DFT results

1. SrCa$_3$Au$_4$ (space group P4/mmm), neutral H interstitial defect, 32-atom supercell, referenced to the pure elements: PET-OMat-S (machine-learned potential) defect formation enthalpy ΔH$_f$ 0.0 eV
2. TaNb$_2$Al (space group P4/mmm): PBEsol lowest optical phonon frequency at Γ (imaginary shown as negative) 144.1 1/cm
3. Mg$_6$TiO$_8$ (space group Fm-3m), Na dopant on a Mg site, 1 in every 24 substituted: r2SCAN+rVV10 ΔE$_{sub}$ 4.7 eV
4. Ta$_3$Mo$_3$C$_4$ (space group P4mm), neutral Ta-on-Mo antisite (site 1 of 3), 40-atom supercell, referenced to the pure elements: HSE06 (remark: doubtful: it includes the strain energy of another functional's geometry) defect formation enthalpy ΔH$_f$ -1.0 eV
5. Pt$_2$Sn$_5$ (space group R-3m): PBEsol calculated E$_{gap}$ 0.0 eV
6. PdAu$_{12}$Ag$_3$ (space group P4/mmm), neutral Ag-on-Au antisite (site 4 of 5), 32-atom supercell: HSE06 density of states within about 0.4 eV of the Fermi energy 0.250 states/eV per atom
7. Zr2TaGe2 (space group P4/mbm), (100) surface, 10.4 Å film: r2SCAN+SOC density of states within about 0.2 eV of the Fermi energy 0.745 states/eV per atom
8. Nb$_2$WTiO$_8$(100) surface (space group Cmmm), film thickness 10.2 Å: HSE06 density of states within about 0.2 eV of the Fermi energy 0.238 states/eV per atom
9. K$_4$AuCuAs$_2$ (space group C2/m), neutral Cu interstitial, 32-atom supercell, referenced to the pure elements: rev-vdW-DF2 (remark: doubtful: it includes the strain energy of another functional's geometry) defect formation enthalpy ΔH$_f$ 2.0 eV
10. Cu$_2$SnS$_3$(100) surface (space group Cmc2$_1$), film thickness 17.0 Å: MS1 conduction band minimum below the vacuum level 4.6 eV
11. Ga$_3$Al$_2$P$_5$(100) surface (space group C2), film thickness 17.2 Å: r2SCAN ionization potential (IP) 5.1 eV
12. Mo$_3$Te$_4$ (space group R-3): r2SCAN+rVV10 calculated widest gap in the density of states around E$_F$ 0.778 eV; vs measured: band gap = 0 eV (hR15, a metal, no gap)
13. Co11Cu3 (space group P-6m2), Au substituting for Co (site 1 of 6), 9.09% Au: MS-PBEl density of states within about 0.4 eV of the Fermi energy 0.689 states/eV per atom, spin polarization P close to the Fermi level -55.44 %, net magnetic moment of the simulation cell (spin only) 17.23 μB, largest local spin magnetic moment μ$_{spin}$ 1.817 μB
14. Ag$_2$ZnSiS$_4$ (space group Pmn2$_1$): HSE06 ρ 4.316 g/cc, average nearest-neighbor distance ⟨d$_{NN}$⟩ 2.256 Å, lattice parameter a 7.376 Å, unit-cell edge length b 7.067 Å, c 6.459 Å, average nearest-neighbor distance around Ag (CN = 4) 2.566 Å; vs measured: Ag2ZnSiS4 (monoclinic, Pc): density = 4.366 g/cm³ (calculated from X-ray cell)
15. CaGe$_2$P$_2$ (space group R-3m), 2D sheet, thickness 1 layer: HSE06 calculated E$_{gap}$ 1.5 eV
16. LiCaCoH$_6$, film with its surfaces parallel to the (110) planes, thickness: approx. 9 Å: vdW-DF2 calculated direct band gap 2.052 eV
17. Au$_5$Ag$_4$Zn$_4$ (space group P-1), neutral Ag monovacancy, 26-atom supercell: PBEsol (remark: doubtful) density of states within about 0.4 eV of the Fermi energy 0.305 states/eV per atom
18. AgLiCdSiSe$_3$S (space group P1): PET-OMAD-S+D3(BJ) (machine-learned potential) bulk modulus B$_0$ 51 GPa
19. Fe$_5$Rh$_3$ (space group Im-3m): PBEsol+DMFT largest local d moment surviving at long times in the paramagnet 2.596 μB, largest instantaneous d-shell magnetic moment 2.812 μB
20. MgAl$_2$GeN$_4$(100) surface (space group I-42m), film thickness 11.3 Å: r2SCAN-L conduction band minimum below the vacuum level 5.8 eV
21. Sr$_3$CaZn$_2$(110) surface (space group P4/mmm), film thickness 10.9 Å: optB88-vdW density of states within about 0.2 eV of the Fermi energy 0.852 states/eV per atom
22. HfZrRu$_2$Co$_8$ (space group P-4m2): r2SCAN density of states within about 0.4 eV of the Fermi energy 0.988 states/eV per atom, spin polarization P close to the Fermi level -55.03 %, largest local spin magnetic moment μ$_{spin}$ 1.777 μB, ZrRuCo$_4$–HfRuCo$_4$ mixing energy (F-43m endmembers as reference) 0.235 meV atom⁻¹
23. Ag$_5$Cu$_2$ (space group R-3m): r2SCAN density of states within about 0.4 eV of the Fermi energy 0.261 states/eV per atom
24. body-centered cubic V, As substitutional, 1 in every 32 substituted: BEEF-vdW density of states within about 0.4 eV of the Fermi energy 1.577 states/eV per atom